DFT results

PtCoBa2N (P4/mmm) by HSE06 (remark: not the ground state; doubtful) -> enthalpy of formation -0.37 eV atom⁻¹
HgAsP (C2) by LDA (remark: doubtful: it includes the strain energy of another functional's geometry) -> enthalpy of formation 0.09 eV atom⁻¹
La2Ag3Al (Fmmm) by optB88-vdW (remark: doubtful: it includes the strain energy of another functional's geometry) -> enthalpy of formation -0.37 eV atom⁻¹
AlCo3Ti2 (Cmmm) by PBEsol -> enthalpy of formation -0.52 eV atom⁻¹
Ga2ZrHf5O2 (Amm2) by LDA (remark: doubtful: it includes the strain energy of another functional's geometry) -> enthalpy of formation -1.50 eV atom⁻¹
ReMoTiSe6 (Cm) by rev-vdW-DF2 -> enthalpy of formation -0.69 eV atom⁻¹
NiSc2Cd (P4/mmm) by PBEsol -> enthalpy of formation -0.41 eV atom⁻¹
Al4RhRu2 (R-3m) by MACE-MPA-0 (machine-learned potential) -> enthalpy of formation -0.64 eV atom⁻¹
ZrHfSi2As2 (P4mm) by OFR2 -> enthalpy of formation -0.78 eV atom⁻¹
HfSr2SbO6 (P2_1/c) by r2SCAN -> enthalpy of formation -2.92 eV atom⁻¹
ordered TaW0.8Mo0.2 (P4/mmm) by r2SCAN -> enthalpy of formation -0.12 eV atom⁻¹
Bi2Cu3KRb2 (R-3m) by HSE06 (remark: doubtful: it includes the strain energy of another functional's geometry) -> enthalpy of formation -0.20 eV atom⁻¹